Computed values

We ran HSE on tetragonal TaCuAl (space group I4mm, tetragonal) and found that its calculated bandgap is 0.00 eV.
We ran PBE0 on triclinic Mg4Si3GeN8 (space group P1, triclinic) (+2.4% uniaxial strain along [010]) and found that its calculated bandgap is 5.74 eV.